With rev-vdW-DF2, we obtain for MoBr4 at Si-terminated MoSi2(112) (tetragonal polymorph) precovered by 4.0 N(CH3)2 per nm² (simulation cell of 1.24 nm² in the surface plane) (remark: an adsorbed state may be short-lived) a maximum Mo–Br bond distance in the adsorbate of 2.44 Å.